When TaPd2Au [R-3m, rhombohedral] is calculated with PET-MAD-S 1.6 (machine-learned potential), the enthalpy of formation is -0.2 eV/atom. When RbCr5S8 [C2/m] (+0.5% biaxial strain in the (001) plane) is calculated with DFT-PBEsol, the largest on-site spin moment is 2.647 μB, the E(ε) − E(0) is 0.377 meV atom⁻¹ and the average in-plane stress (tensile positive) is 0.675 GPa.